isolated slab with 6 metal-atom layers built from bulk non-polar Pbcn Hf0.5Zr0.5O2 in the (110) orientation, Miller indices referred to a 5.0 × 5.7 × 5.2 Å cell, alternating Hf and Zr planes, clean surface
functional: one-shot HSE06 on r2SCAN+rVV10 orbitals and geometries
remark: this method missed its lab check; the k-mesh can miss a band edge
ionization energy (IE) from the bulk VBM to the mean vacuum level of the two faces: 7.67 eV

polar o-phase (Pca21) HfO2 (001) film with 6 layers of metal ions and vacuum on both sides, polarization along c, per 26 Å² cell: 1 H2O on each side, 1 H⁺ removed from the positive side and added to the negative side
functional: r2SCAN+rVV10
remark: not checked against measurements; sensitive to the arrangement of H; the k-mesh can miss a band edge
ionization energy at the positive polar face: 7.00 eV
ionization energy of the negative polar surface: 5.77 eV
electron affinity E_vac − E_C on the side with positive bound polarization charge: 2.50 eV
electron affinity (negative polarization face): 1.26 eV
calculated electronic band gap (counting any surface states): 4.51 eV

free-standing (010) slab of monoclinic (P21/c) ZrO2 with 8 cation layers, clean surface
functional: r2SCAN+rVV10
remark: not checked against measurements; the k-mesh can miss a band edge
mean IE of the two faces: 8.11 eV
electron affinity averaged over both surfaces: 4.17 eV
calculated electronic band gap (counting any surface states): 3.94 eV